Simulation summary

## low-cristobalite SiO$_2$(101) carrying 4.9 surface-bound NH$_2$ species per nm², reaction Mo(CO)6 → MoC6O6(NH2)* (in which the surface's Si-N bond parts, with what it took from the surface in brackets), 1.63 nm² supercell
r²SCAN+rVV10 results
remark: the slab has a lower form; the surface is metastable, as it has a lower form
d$_{TS}$(O–Si) of the bond formed in the reaction: 1.92 Å
d$_{TS}$(C–N) of the bond formed in the reaction: 1.46 Å
d$_{TS}$(Si–N) of the bond cleaved in the reaction: 1.98 Å
lower bound on the imaginary frequency of the transition state: 56 cm^-1